Simulation summary

## BiGeSbTe4 (space group R3m, No. 160), nanosheet, 1L
LDA results
remark: doubtful
electron affinity: 4.36 eV

## Bi2SiZn (11-20) (space group R3m, No. 160), thickness t = 4.5 Å
PBE results
electron affinity: 4.14 eV

## α-quartz O2Si (0001) (space group P3221, No. 154), thickness t = 5.5 Å
HSE06@PBE results
electron affinity: 4.36 eV
experiment: O2Si (phase not stated): electron affinity = 0.9 eV

## InSb, (110) film, about 11 Å thick, with As for the outermost Sb
PBE results
electron affinity: 3.95 eV